{"compound": "amorphous Ta₂O₅-Sc₂O₃ (molar ratio 56:44)", "method": "r2SCAN+rVV10", "remark": "a learned potential made the glass", "high-frequency relative permittivity (ε∞)": 4.34, "εs": 19.2}
{"compound": "amorphous Hf60Y34Si6 oxide", "method": "r2SCAN+rVV10", "remark": "a learned potential made the glass", "high-frequency relative permittivity (ε∞)": 4.16, "εs": 20.9}
{"compound": "amorphous SiO₂-Na₂O-K₂O (molar ratio 66.7:23.3:10)", "method": "r2SCAN+rVV10", "remark": "a learned potential made the glass; the cells have voids", "high-frequency relative permittivity (ε∞)": 2.24, "εs": 6.22}
{"compound": "amorphous HfO₂-SiO₂-Al₂O₃ (molar ratio 58.2:36:5.8)", "method": "r2SCAN+rVV10", "remark": "a learned potential made the glass", "high-frequency relative permittivity (ε∞)": 3.37, "εs": 11.5}
{"compound": "amorphous Ge25Se46S29", "method": "r2SCAN+rVV10", "remark": "a learned potential made the glass", "high-frequency relative permittivity (ε∞)": 5.46, "εs": 7.15}
{"compound": "amorphous Hf58Si27Al15 oxide", "method": "r2SCAN+rVV10", "remark": "a learned potential made the glass", "high-frequency relative permittivity (ε∞)": 3.44, "εs": 11.8}
{"compound": "amorphous WO₃-doped In₂O₃ (19.8 mol% WO₃)", "method": "r2SCAN+rVV10", "remark": "a learned potential made the glass", "high-frequency relative permittivity (ε∞)": 4.49, "εs": 18.0}
{"compound": "amorphous Si50Al32Hf18 oxynitride with 50% N", "method": "r2SCAN+rVV10", "remark": "a learned potential made the glass", "high-frequency relative permittivity (ε∞)": 3.72, "εs": 9.69}
{"compound": "amorphous HfO₂-Al₂O₃-SiO₂-Y₂O₃ (molar ratio 40.8:19.7:27.6:11.8)", "method": "r2SCAN+rVV10", "remark": "a learned potential made the glass", "high-frequency relative permittivity (ε∞)": 3.34, "εs": 12.7}
{"compound": "amorphous ZnO-In₂O₃-SnO₂ (14.9 mol% In₂O₃ and 12.6 mol% SnO₂, balance ZnO)", "method": "r2SCAN+rVV10", "remark": "a learned potential made the glass", "high-frequency relative permittivity (ε∞)": 4.48, "εs": 16.4}
{"compound": "amorphous Al₀.₇₃Ba₀.₂₂B₀.₀₅O₀.₆N₀.₅₃", "method": "r2SCAN+rVV10", "remark": "a learned potential made the glass", "high-frequency relative permittivity (ε∞)": 3.60, "εs": 10.8}
{"compound": "amorphous Al₂O₃-Lu₂O₃ (molar ratio 68:32)", "method": "r2SCAN+rVV10", "remark": "a learned potential made the glass", "high-frequency relative permittivity (ε∞)": 3.20, "εs": 11.4}